First-principles data

When Ga-substituted m-phase ZrO2 (P21/c) with a Ga cation fraction of 6.25% and a compensating O-vacancy fraction of 1.56% (epitaxially strained to the (001) plane of the polar phase at -1% biaxial strain, in its own lowest-energy orientation, single Zr30Ga2O63 SQS) is calculated with DFT (PBEsol) (remark: not checked against measurements), the one third of the trace of the static dielectric tensor at fixed strain is 20.2, the out-of-plane static dielectric constant (constant strain, long axis parallel to the film normal, twofold axis perpendicular to it) is 17.3, the one third of the trace of the optical dielectric tensor is 5.26, the smallest principal value of εr^S (static) is 16.9, the intermediate principal low-frequency dielectric constant at constant strain, ionic plus electronic is 21.5 and the largest principal static εr at constant strain is 22.2. We ran r2SCAN meta-GGA on tetragonal (P42/nmc) ZrO2 with Y on 12.5% of the cation sites and compensating vacancies on 3.12% of the O sites, with the dopants filling adjacent cation planes in turn, normal to the polar phase's a axis (stress-free, Zr28Y4O62 cell) (remark: the same calculation in r2SCAN+rVV10 missed its lab check; the tetragonal cell is distorted, and is tetragonal only on average) and found that its one third of the trace of the static dielectric tensor at fixed strain is 41.9, its smallest principal value of εr^S (static) is 24.3, its intermediate principal low-frequency dielectric constant at constant strain, ionic plus electronic is 38.4 and its largest principal static εr at constant strain is 63.1. When polar orthorhombic (Pca21) ZrO2 with N on 3.12% of the anion sites and compensating vacancies on 1.56% of the O sites ((001) film at 0% biaxial strain, Zr32O61N2 cell) is calculated with r2SCAN+rVV10 (remark: not checked against measurements), the one third of the trace of the static dielectric tensor at fixed strain is 24.9, the out-of-plane static relative permittivity of the film, strain-clamped is 27.3, the one third of the trace of the optical dielectric tensor is 5.14, the static dielectric constant for E ∥ a (long axis), clamped cell is 21.5, the clamped static relative permittivity along b is 26.0 and the ε33^S (static, polar axis c) is 27.3. When HfO2 (polar orthorhombic, No. 29) doped with Sc and Nb on 3.12% and 3.12% of the cation sites respectively (σ = 0, single SQS configuration, Hf30ScNbO64) is calculated with DFT-LDA, the one third of the trace of the static dielectric tensor at fixed strain is 21.6, the static dielectric constant for E ∥ a (long axis), clamped cell is 19.5, the clamped static relative permittivity along b is 23.9 and the ε33^S (static, polar axis c) is 21.4. When polar orthorhombic (Pca21) ZrO2 with Yb on 6.25% of the cation sites and compensating vacancies on 1.56% of the O sites (stress-free, one quasi-random Zr30Yb2O63 cell) is calculated with HSE06 hybrid DFT, the one third of the trace of the static dielectric tensor at fixed strain is 24.8, the static dielectric constant for E ∥ a (long axis), clamped cell is 20.8, the clamped static relative permittivity along b is 26.1 and the ε33^S (static, polar axis c) is 27.5. When Y-substituted m-phase Hf0.5Zr0.5O2 (P21/c) with an Y cation fraction of 6.25% and a compensating O-vacancy fraction of 1.56% (epitaxially strained to the (001) plane of the polar phase at 0% biaxial strain, in its own lowest-energy orientation, single Hf15Zr15Y2O63 SQS) is calculated with r2SCAN+rVV10 (remark: not checked against measurements), the one third of the trace of the static dielectric tensor at fixed strain is 18.1, the out-of-plane static dielectric constant (constant strain, long axis parallel to the film normal, twofold axis perpendicular to it) is 15.5, the one third of the trace of the optical dielectric tensor is 4.67, the smallest principal value of εr^S (static) is 15.2, the intermediate principal low-frequency dielectric constant at constant strain, ionic plus electronic is 19.2 and the largest principal static εr at constant strain is 19.7. When Dy-substituted m-phase ZrO2 (P21/c) with a Dy cation fraction of 12.5% and a compensating O-vacancy fraction of 3.12% (σ = 0, single SQS configuration, Zr28Dy4O62) is calculated with r2SCAN meta-GGA, the one third of the trace of the static dielectric tensor at fixed strain is 19.9, the smallest principal value of εr^S (static) is 17.1, the intermediate principal low-frequency dielectric constant at constant strain, ionic plus electronic is 20.4 and the largest principal static εr at constant strain is 22.1. We ran DFT (PBEsol) on P42/nmc-phase Hf0.25Zr0.75O2 whose cation sites are 3.12% Ca and whose O sites are 1.56% vacant, the vacancies compensating the dopant (σ = 0, single SQS configuration, Zr24Hf7CaO63) (remark: the same calculation in r2SCAN+rVV10 missed its lab check) and found that its one third of the trace of the static dielectric tensor at fixed strain is 53.2, its smallest principal value of εr^S (static) is 21.2, its intermediate principal low-frequency dielectric constant at constant strain, ionic plus electronic is 64.7 and its largest principal static εr at constant strain is 73.7. When monoclinic HfO2 (P21/c) alloyed with Ce at 6.25% of the metal sites (epitaxially strained to the (111) plane of the polar phase at 0% biaxial strain, in its own lowest-energy orientation, single Hf30Ce2O64 SQS) is calculated with r2SCAN+rVV10 (remark: not checked against measurements; the monoclinic phase is strongly distorted), the one third of the trace of the static dielectric tensor at fixed strain is 34.2, the static permittivity normal to the film at fixed strain, with its long axis at about 55° to the film's normal, its twofold axis at about 55° to the film's normal and the normal within its acute angle is 25.1, the one third of the trace of the optical dielectric tensor is 4.70, the smallest principal value of εr^S (static) is 16.6, the intermediate principal low-frequency dielectric constant at constant strain, ionic plus electronic is 24.5 and the largest principal static εr at constant strain is 61.4. We ran DFT-LDA on P42/nmc-phase ZrO2 whose cation sites are 6.25% Ca and whose O sites are 3.12% vacant, the vacancies compensating the dopant (σ = 0, single SQS configuration, Zr30Ca2O62) (remark: the same calculation in r2SCAN+rVV10 missed its lab check; the cell is held, and may deform if free; functionals disagree widely) and found that its one third of the trace of the static dielectric tensor at fixed strain is 36.0, its smallest principal value of εr^S (static) is 24.3, its intermediate principal low-frequency dielectric constant at constant strain, ionic plus electronic is 38.9 and its largest principal static εr at constant strain is 44.9. When cation–anion co-doped tetragonal ZrO2 (P42/nmc) with La on 3.12% of cation sites and Cl on 1.56% of anion sites (σ = 0, single SQS configuration, Zr31LaO63Cl) is calculated with r2SCAN meta-GGA (remark: the same calculation in r2SCAN+rVV10 missed its lab check; the tetragonal cell is distorted, and is tetragonal only on average; functionals disagree widely), the one third of the trace of the static dielectric tensor at fixed strain is 43.1, the smallest principal value of εr^S (static) is 19.2, the intermediate principal low-frequency dielectric constant at constant strain, ionic plus electronic is 49.8 and the largest principal static εr at constant strain is 60.5. When perovskite BaSnO3 ((110) film at +2% biaxial strain, space group Ibam, pseudocubic axes a ≤ b, single domain at 0 K and fixed strain) is calculated with DFT-LDA (remark: not checked against measurements; the gap is narrow, which makes responses unsure), the average static permittivity ⟨εs⟩ is 21.8, the out-of-plane static dielectric constant is 19.2, the static εr (E ∥ a) is 21.1, the total (electronic + ionic) dielectric constant along b is 21.1 and the static dielectric constant along c is 23.1. We ran HSE06 hybrid DFT on La,Ce-codoped polar orthorhombic (Pca2_1) HfO2 with La on 12.5% and Ce on 6.25% of the cation sites and compensating vacancies on 3.12% of the O sites (σ = 0, single SQS configuration, Hf26La4Ce2O62) (remark: the polar phase is strongly distorted) and found that its one third of the trace of the static dielectric tensor at fixed strain is 25.5, its static dielectric constant for E ∥ a (long axis), clamped cell is 22.0, its clamped static relative permittivity along b is 26.1 and its ε33^S (static, polar axis c) is 28.3. We ran DFT-LDA on HfO2 in the polar orthorhombic Pca2_1 structure with W replacing 6.25% of the cations and 3.12% of the cation sites left empty for charge compensation (σ = 0, single SQS configuration, Hf29W2O64) and found that its one third of the trace of the static dielectric tensor at fixed strain is 21.9, its static dielectric constant for E ∥ a (long axis), clamped cell is 20.2, its clamped static relative permittivity along b is 23.4 and its ε33^S (static, polar axis c) is 22.0. We ran DFT-LDA on rutile-type TiO2 with 1 La and 1 Ta substituted on the Ti sublattice per 8-formula-unit cell (lowest in energy of the configurations sampled, zero-stress P1 structure, undistorted rutile axes a ≤ b, monodomain at 0 K with strain held fixed) (remark: the same calculation in r2SCAN+rVV10 missed its lab check; the rutile cell is partly reconstructed; the cell is polar, so this may be a frozen ferroelectric's response; undoped rutile TiO2 comes out much too soft) and found that its average static permittivity ⟨εs⟩ is 37.1, its static εr (E ∥ a) is 32.6, its total (electronic + ionic) dielectric constant along b is 29.3 and its static dielectric constant along c is 49.3. When P42/nmc tetragonal Hf0.5Zr0.5O2 containing 6.25% gadolinium and 6.25% tantalum on the metal sites (σ = 0, single SQS configuration, Hf14Zr14Gd2Ta2O64) is calculated with HSE06 hybrid DFT (remark: the same calculation in r2SCAN+rVV10 missed its lab check; the tetragonal cell is distorted, and is tetragonal only on average; linear only in small fields), the one third of the trace of the static dielectric tensor at fixed strain is 43.9, the smallest principal value of εr^S (static) is 19.5, the intermediate principal low-frequency dielectric constant at constant strain, ionic plus electronic is 51.4 and the largest principal static εr at constant strain is 60.9. We ran HSE06 hybrid DFT on La,Al-codoped polar orthorhombic (Pca2_1) Hf0.5Zr0.5O2 with La on 3.12% and Al on 3.12% of the cation sites and compensating vacancies on 1.56% of the O sites (σ = 0, single SQS configuration, Hf15Zr15LaAlO63) and found that its one third of the trace of the static dielectric tensor at fixed strain is 23.1, its static dielectric constant for E ∥ a (long axis), clamped cell is 20.7, its clamped static relative permittivity along b is 23.8 and its ε33^S (static, polar axis c) is 24.8. When P42/nmc-phase Hf0.5Zr0.5O2 whose cation sites are 6.25% Ga and whose O sites are 1.56% vacant, the vacancies compensating the dopant (epitaxially strained to the (001) plane of the polar phase at -3% biaxial strain, in its own lowest-energy orientation, single Hf15Zr15Ga2O63 SQS) is calculated with r2SCAN meta-GGA (remark: the same calculation in r2SCAN+rVV10 missed its lab check; the tetragonal cell is distorted, and is tetragonal only on average), the one third of the trace of the static dielectric tensor at fixed strain is 32.3, the zero-frequency relative permittivity along the film normal at constant strain, with the tetrad axis parallel to the normal is 17.9, the smallest principal value of εr^S (static) is 17.9, the intermediate principal low-frequency dielectric constant at constant strain, ionic plus electronic is 35.6 and the largest principal static εr at constant strain is 43.3. When polar orthorhombic (Pca21) Hf0.5Zr0.5O2 ((011)-oriented film at +2% biaxial strain, single Hf16Zr16O64 special quasirandom structure) is calculated with DFT-LDA (remark: not checked against measurements), the one third of the trace of the static dielectric tensor at fixed strain is 24.7, the out-of-plane static relative permittivity of the film, strain-clamped is 25.4, the one third of the trace of the optical dielectric tensor is 5.32, the static dielectric constant for E ∥ a (long axis), clamped cell is 21.8, the clamped static relative permittivity along b is 26.7 and the ε33^S (static, polar axis c) is 25.7. We ran r2SCAN+rVV10 on t-HfO2 (space group P42/nmc) co-doped with 3.12% La and 3.12% Al on cation sites plus 1.56% compensating V_O per O site (σ = 0, single SQS configuration, Hf30LaAlO63) (remark: this method missed its lab check; the tetragonal cell is distorted, and is tetragonal only on average) and found that its one third of the trace of the static dielectric tensor at fixed strain is 27.3, its smallest principal value of εr^S (static) is 23.9, its intermediate principal low-frequency dielectric constant at constant strain, ionic plus electronic is 25.5 and its largest principal static εr at constant strain is 32.6. We ran DFT-LDA on rutile TiO2 ((001) film strained 25% of the way to the lattice of WO2, space group I-4, the ideal rutile cell's axes a ≤ b, single domain at 0 K and fixed strain) (remark: the same calculation in r2SCAN+rVV10 missed its lab check; its symmetry isn't settled; undoped rutile TiO2 comes out much too soft) and found that its average static permittivity ⟨εs⟩ is 298, its out-of-plane static dielectric constant is 451, its static εr (E ∥ a) is 221, its total (electronic + ionic) dielectric constant along b is 221 and its static dielectric constant along c is 451. We ran r2SCAN+rVV10 on Yb-substituted m-phase Hf0.5Zr0.5O2 (P21/c) with an Yb cation fraction of 6.25% and a compensating O-vacancy fraction of 1.56% (σ = 0, single SQS configuration, Hf15Zr15Yb2O63) and found that its one third of the trace of the static dielectric tensor at fixed strain is 18.2, its smallest principal value of εr^S (static) is 15.2, its intermediate principal low-frequency dielectric constant at constant strain, ionic plus electronic is 19.1 and its largest principal static εr at constant strain is 20.3. We ran DFT (PBEsol) on P42/nmc-phase Hf0.5Zr0.5O2 whose cation sites are 6.25% Al and whose O sites are 1.56% vacant, the vacancies compensating the dopant (epitaxially strained to the (111) plane of the polar phase at -2% biaxial strain, in its own lowest-energy orientation, single Hf15Zr15Al2O63 SQS) (remark: the same calculation in r2SCAN+rVV10 missed its lab check; the tetragonal cell is distorted, and is tetragonal only on average) and found that its one third of the trace of the static dielectric tensor at fixed strain is 30.2, its static permittivity normal to the film at fixed strain, with its fourfold axis at about 55° to the film's normal is 24.0, its smallest principal value of εr^S (static) is 19.5, its intermediate principal low-frequency dielectric constant at constant strain, ionic plus electronic is 25.7 and its largest principal static εr at constant strain is 45.4. We ran HSE06 hybrid DFT on monoclinic (P21/c) HfO2 with Lu on 6.25% of the cation sites and Nb on 6.25% of the cation sites (stress-free, one quasi-random Hf28Lu2Nb2O64 cell) and found that its one third of the trace of the static dielectric tensor at fixed strain is 17.9, its smallest principal value of εr^S (static) is 14.8, its intermediate principal low-frequency dielectric constant at constant strain, ionic plus electronic is 18.6 and its largest principal static εr at constant strain is 20.4.